Computed values

Formula & Symmetry & Method & Shear modulus [GPa] & Young's modulus [GPa] \\
\hline
V2Pd2N & R-3m & r2SCAN & 79 & 207 \\
CdFe16Ge7O32 & #215 & r2SCAN+U & 65 & 174 \\
CsPt2Te3 & #166 & r2SCAN+rVV10 & 15 & 38 \\
Mn4AlSn2Sb2 & #10 & r2SCAN & 24 & 60 \\